First-principles data

According to HISS, tetragonal Mg₄Pd₅Au(101) (space group P4/mmm) (12.6 Å film) has an electronic DOS in a window of about ±0.2 eV centered on the Fermi energy of 0.241 states/eV per atom.

At the HSE06 level, trigonal CoNi₂Ga₆(10-10) (space group P-3m1) (13.8 Å film) shows an electronic DOS in a window of about ±0.2 eV centered on the Fermi energy of 0.381 states/eV per atom.

According to r2SCAN, tetragonal PtCu₈(001) (space group I4/mmm) (7.3 Å film) (remark: doubtful) has an electronic DOS in a window of about ±0.2 eV centered on the Fermi energy of 0.338 states/eV per atom.

According to PBEsol, the (10-10) surface of La3RhAl3Sn2 (space group P-62m) (6.4 Å film) has an electronic DOS in a window of about ±0.2 eV centered on the Fermi energy of 0.886 states/eV per atom.

At the HSE06 level, a (110)-oriented film of W₂IrRh (about 8 Å thick, with Ni for the outermost Rh) shows an electronic DOS in a window of about ±0.2 eV centered on the Fermi energy of 0.555 states/eV per atom.

At the HSE06 level, monoclinic HfNb₅C₄ (space group C2/m) shows an electronic DOS in a window of about ±0.2 eV centered on the Fermi energy of 0.288 states/eV per atom.

According to r2SCAN-L, tetragonal BaIrPtGa₂ (space group P4/nmm) has an electronic DOS in a window of about ±0.2 eV centered on the Fermi energy of 0.446 states/eV per atom.

According to HSE06, rhombohedral Ba₂NiZn(11-20) (space group R3m) (6.5 Å film) has an electronic DOS in a window of about ±0.2 eV centered on the Fermi energy of 0.656 states/eV per atom.

At the r2SCAN level, cubic Sc₂RhZn (space group Fm-3m) shows an electronic DOS in a window of about ±0.2 eV centered on the Fermi energy of 0.557 states/eV per atom and an average v_F of 5.825 10⁵ m/s.

At the BEEF-vdW level, hexagonal CaAuAs(11-20) (space group P-6m2) (10.8 Å film) shows an electronic DOS in a window of about ±0.2 eV centered on the Fermi energy of 0.274 states/eV per atom.

At the PBEsol level, tetragonal Ti₄MoN₄(101) (space group I4/m) (10.7 Å film) shows an electronic DOS in a window of about ±0.2 eV centered on the Fermi energy of 0.571 states/eV per atom.

According to HSE06, a (001) film of In2Se (about 9 Å thick) has an electronic DOS in a window of about ±0.2 eV centered on the Fermi energy of 0.346 states/eV per atom.

At the HSE06 level, a (100)-oriented film of CaPt₂Ga₂ (about 8 Å thick (on the ordered crystal's own axes), with Eu for the outermost Ca) shows an electronic DOS in a window of about ±0.2 eV centered on the Fermi energy of 0.370 states/eV per atom, a spin polarization around the Fermi energy of 5.38 % and a maximum local spin moment of 6.974 Bohr magnetons.

At the HISS level, tetragonal NiAl₅ (space group P4/mmm) shows an electronic DOS in a window of about ±0.2 eV centered on the Fermi energy of 0.281 states/eV per atom.

According to r2SCAN, orthorhombic Ba₄AsSe₂(010) (space group Cmcm) (15.1 Å film) (remark: doubtful) has an electronic DOS in a window of about ±0.2 eV centered on the Fermi energy of 0.562 states/eV per atom.

According to PBEsol, the (11-20) surface of Y3C (space group R-3m) (3.5 Å film) has an electronic DOS in a window of about ±0.2 eV centered on the Fermi energy of 1.165 states/eV per atom.

According to PBEsol, a (100)-oriented film of HfNbAg (about 8 Å thick) has an electronic DOS in a window of about ±0.2 eV centered on the Fermi energy of 0.839 states/eV per atom.

At the HSE06 level, a (100) film of Sr2CoPtO6 (about 8 Å thick) shows an electronic DOS in a window of about ±0.2 eV centered on the Fermi energy of 0.085 states/eV per atom, a spin polarization around the Fermi energy of 99.98 % and a maximum local spin moment of 2.518 Bohr magnetons.

According to r2SCAN, Ba2PtAl (space group R3m) has an electronic DOS in a window of about ±0.2 eV centered on the Fermi energy of 1.028 states/eV per atom.

At the HSE06 level, the (10-10) surface of V3Mo3Sb2 (space group R32) (8.1 Å film) shows an electronic DOS in a window of about ±0.2 eV centered on the Fermi energy of 0.467 states/eV per atom.

At the PBEsol level, rhombohedral PtAg₂Cu₃(11-20) (space group R3m) (8.1 Å film) shows an electronic DOS in a window of about ±0.2 eV centered on the Fermi energy of 0.442 states/eV per atom.

At the r2SCAN level, tetragonal Nb₄RhPt₃(110) (space group P4/mmm) (3.9 Å film) shows an electronic DOS in a window of about ±0.2 eV centered on the Fermi energy of 1.029 states/eV per atom.

According to r2SCAN, rhombohedral CoAuSn₄ (space group R-3m) has an electronic DOS in a window of about ±0.2 eV centered on the Fermi energy of 0.397 states/eV per atom.

According to HSE06, orthorhombic Sc₂MnRh₃ (space group Cmmm) has an electronic DOS in a window of about ±0.2 eV centered on the Fermi energy of 0.245 states/eV per atom, a spin polarization around the Fermi energy of -2.52 % and a maximum local spin moment of 4.283 Bohr magnetons.